Computed values

OH-terminated α-cristobalite SiO₂(101) with 4.9 single Si-OH groups per nm², band of the Hf-O stretch of OH bonded to Hf and In (one mode per cell) at the reacting site after the step Hf-O-H* + InMe3 → Hf-O-InMe2* + CH4 (earlier: HfCl4 binds at O-H and loses Cl as HCl, then H2O replaces the grafted group's Cl with OH, releasing HCl (three times)), 1.6 nm² cell; DFT (PBEsol) (remark: the product may have lower forms); mean bond length ⟨r⟩ of the stretching bonds 2.019 Å
β-Si₃N₄(0001) with 6.0 NH₂/nm² and 6.0 NH/nm², band of the less bonded N-H stretch of hydrogen-bonded NH2 bonded to Hf and Si (one mode per cell) at the reacting site after the step N-HfCl3* + NH3 → N-HfCl2(NH2)* + HCl (earlier: HfCl4 binds at N-H and loses Cl as HCl), 1.5 nm² cell; rev-vdW-DF2 (remark: the product may have lower forms); mean bond length ⟨r⟩ of the stretching bonds 1.024 Å
clean Mo(110), band of the N-C stretch of CH3 bonded to N (mixed with the N-C stretch of CH2 bonded to two Mo and N; one mode per cell) at the reacting site after the step NMe2* → MeN=CH2* + H* (earlier: NMe2 is adsorbed alone), 1.1 nm² cell; DFT (PBEsol) (remark: the product may have lower forms); mean bond length ⟨r⟩ of the stretching bonds 1.458 Å
a-InGaZnO₄ (6.9 OH/nm²), band of the W-F stretch of F bonded to W (the 2nd highest in wavenumber of 3 such; one mode per cell) at the reacting site before the step O-WF5* + H2O → O-WF4(OH)* + HF (earlier: WF6 binds at O-H and loses F as HF), 1.2 nm² cell; rev-vdW-DF2 (remark: one small patch, and a learned potential made the glass); mean bond length ⟨r⟩ of the stretching bonds 1.915 Å
dimerized Si(100)-(2×1) slab with one Si–OH and one Si–H bond per dimer (all Si–OH on the same side of the row), band of the Si-O stretch of O bonded to Mo and Si (mixed with the Mo-O stretch of O bonded to Mo and Si; one mode per cell) at the reacting site before the step O-H* + O-MoO2Cl* → (O)2MoO2* + HCl (earlier: MoO2Cl2 binds at O-H and loses Cl as HCl), 1.2 nm² cell; rev-vdW-DF2; mean bond length ⟨r⟩ of the stretching bonds 1.716 Å
clean Ru(0001), band of the C-H stretch of CH3 bonded to Si (the higher in wavenumber of 2 such; one mode per cell) at the reacting site after the step SiMe3* → SiMe2* + Me* (earlier: SiMe3(NMe2) dissociates at its bond to NMe2), 1.0 nm² cell; DFT (PBEsol) (remark: the product may have lower forms); mean bond length ⟨r⟩ of the stretching bonds 1.104 Å
bare Ir(111), band of the symmetric N-C stretch of CH3 bonded to N (one mode per cell) at the reacting site before the step SiMe3* → SiMe2* + Me* (earlier: SiMe3(NMe2) dissociates at its bond to NMe2), 1.0 nm² cell; r2SCAN+rVV10; mean bond length ⟨r⟩ of the stretching bonds 1.470 Å; Cartesian harmonic force constant k coupling the two atoms along their bond 17.5 eV/Å²
hydroxylated α-Al₂O₃(11̄02) slab bearing 4.1 terminal and 4.1 bridged OH per square nanometer of surface, band of the O-H stretch of hydrogen-bonded OH bonded to three Al (the 2nd highest in wavenumber of 3 such; one mode per cell) at the reacting site after the step O-H* + SiMe3(NMe2) → O-SiMe3* + HNMe2, 1.2 nm² cell; DFT (PBEsol) (remark: the product may have lower forms); mean bond length ⟨r⟩ of the stretching bonds 1.048 Å